DFT results

compound	space group	system	method	remark	result
tetragonal dihafnium silicide (101)/orthorhombic bismuth trifluoride (010) contact	-	-	r2SCAN+rVV10 with HSE06 band edges	this method failed a lab check: a barrier's change between two metals on one substrate	electron Schottky barrier 1.72 eV
hafnium oxide (010) [Pbca]/CsCl-type thallium chloride (110)	-	-	r2SCAN+rVV10	-	interfacial dipole 1.51 eV
CaAuZn	Pnma	-	r²SCAN	-	principal EFG component V$_{zz}$ at the Au site 15.8 ×10²¹ V/m²; asymmetry parameter of the electric field gradient at Au 0.21
NdIr$_{4}$B$_{4}$	P4$_{2}$/n	-	r²SCAN	-	principal EFG component V$_{zz}$ at the Ir site -11.6 ×10²¹ V/m²; asymmetry parameter of the electric field gradient at Ir 0.84; abs(C$_{Q}$) for Ir 228 MHz; Ir NQR frequency ν$_{NQR}$ (highest line) 127 MHz
cubic double perovskite Ba$_{2}$LuOsO$_{6}$	-	-	r2SCAN + spin-orbit coupling	-	magnetocrystalline anisotropy coefficient 2.16 MJ/m³; magnetic anisotropy ΔE 1.9 meV per magnetic atom
ScTaO$_{4}$	Pnc2	O self-interstitial, at the chemical potential limit most favorable to the defect	r2SCAN with HSE06 band edges	further charges may be stable	formation energy (charge +3, Fermi level at VBM) 0.69 eV; formation energy (charge +2, Fermi level at VBM) 0.50 eV
tetragonal CoSe	P4/nmm	-	r2SCAN + spin-orbit coupling	-	magnetocrystalline anisotropy coefficient 0.94 MJ/m³; magnetic anisotropy ΔE 0.21 meV per magnetic atom
Cd5Te4S	R3m	-	r2SCAN+rVV10	-	square root of the per-axis mean-square displacement (MSD) of Cd at 0 K 0.049 Å; square root of the per-axis mean-square displacement (MSD) of Te at 0 K 0.044 Å; square root of the per-axis mean-square displacement (MSD) of S at 0 K 0.056 Å
Rb5UO6	C2/m	-	r²SCAN	-	ΔH$_{f}$ -2.15 eV atom⁻¹
V$_{12}$Si$_{3}$P	Pmmm	-	r²SCAN	metallic, and in good metals electrons carry most of the heat	Pugh's ratio B/G 2.20; longitudinal sound velocity 7.51 km/s; transverse sound velocity 3.99 km/s; average acoustic velocity 4.46 km/s; T$_{Debye}$ 570 K; κ$_{min}$ 1.6 W m-1 K-1
HfGeTe	P4/nmm	holes	r2SCAN + spin-orbit coupling	The undoped crystal's own electrons and holes change the coefficient by 10 μV/K or more up to 10²¹ per cm³ at 300 K, up to 10²¹ at 600 K and up to 10²¹ at 900 K, and the second set's often at heavier doping and lower temperature too. Those values, of which some even have their sign reversed, hang on the overlap, and on giving electrons and holes the same relaxation time. r2SCAN can close a real gap. HSE06 gives these bands no gap	S (300 K, doping 1e+18 cm⁻³) -3 μV K⁻¹; S (300 K, doping 1e+19 cm⁻³) -3 μV K⁻¹; S (300 K, doping 1e+21 cm⁻³) -7 μV K⁻¹
VNi4Pt3	I4/mmm	-	r2SCAN + spin-orbit coupling	-	magnetocrystalline anisotropy coefficient -0.53 MJ/m³; magnetic anisotropy ΔE -0.33 meV per magnetic atom
tetragonal HfTi2AgN	P4/mmm	-	r²SCAN	-	AFM ordering temperature (T$_{N}$) 95 K; T$_{MF}$ 122 K; θ$_{CW}$ 43 K; spin-wave velocity along the fastest direction 32 km/s
BaMnSi	Cmcm	-	r2SCAN + spin-orbit coupling	-	m$_{orb}$(Mn) for M ∥ b 0.005 μB; orbital moment per Mn atom (M ∥ c) 0.007 μB
Y$_{8}$Au$_{3}$Te$_{4}$Se	R$\bar{3}$m	-	r2SCAN+rVV10	-	principal EFG component V$_{zz}$ at the Au site 18.9 ×10²¹ V/m²; asymmetry parameter of the electric field gradient at Au 0.65; abs(C$_{Q}$) for Au 250 MHz; Au NQR frequency ν$_{NQR}$ (highest line) 133 MHz
MnZn$_{4}$	C2/m	-	r2SCAN + spin-orbit coupling	-	m$_{orb}$(Mn) for M ∥ b 0.011 μB; orbital moment per Mn atom for M ∥ [1 0 −0.17] 0.012 μB
BaS$_{3}$	P2$_{1}$2$_{1}$2	-	r2SCAN + spin-orbit coupling	The undoped crystal's own electrons and holes change the coefficient by 10 μV/K or more up to 10¹⁸ per cm³ at 900 K, and the second set's often at heavier doping and lower temperature too. Those values hang on the gap, and on giving electrons and holes the same relaxation time. r2SCAN usually makes a gap too narrow. HSE06 gives these bands a gap of 1.98 eV	relaxation-time-normalized electrical conductivity of the undoped crystal at 600 K 5.1e-05 ×10¹⁸ per Ω m s
Ni$_{3}$Pt	Pmmm	-	r2SCAN + spin-orbit coupling	-	orbital moment per Pt atom (M ∥ c) 0.106 μB; m$_{orb}$(Pt) for M ∥ b 0.100 μB
HfCo$_{2}$P$_{2}$	I4/mmm	-	r2SCAN + spin-orbit coupling	-	magnetocrystalline anisotropy coefficient 0.67 MJ/m³; magnetic anisotropy ΔE 0.13 meV per magnetic atom
NbCo5Al4	P4/mmm	-	r2SCAN + spin-orbit coupling	-	magnetocrystalline anisotropy coefficient 0.17 MJ/m³; magnetic anisotropy ΔE 0.032 meV per magnetic atom
Mo$_{2}$TeSe$_{2}$S	P3m1	n-type carriers	HSE06 + spin-orbit coupling	-	S (600 K, doping 1e+20 cm⁻³) 4 μV K⁻¹
hexagonal tungsten bronze-type AlF$_{3}$	-	Ti dopant on an Al site, Wyckoff 8d, x = 0.25, y = 0.25, z = 0, optimal growth conditions for forming this defect	r2SCAN with HSE06 band edges	-	formation energy with the Fermi level at midgap 0.26 eV
CuIBr	P2$_{1}$/c	-	r2SCAN+U+rVV10	-	luminous transmittance T$_{lum}$ for a 10 nm thin film 75 %
Ti$_{3}$Ni$_{2}$Ir	Cmmm	-	r²SCAN	-	abs(C$_{Q}$) for Ir 222 MHz; Ir NQR frequency ν$_{NQR}$ (highest line) 120 MHz